Simulation summary

* RbTl2HgBr5 in I4/mcm, No. 140: r²SCAN+rVV10 Hg 5d-band center vs. VBM (occupied states) -6.33 eV, bromine 4p occupation number per atom 5.5, Br 4p-band center vs. VBM (occupied states) -1.76 eV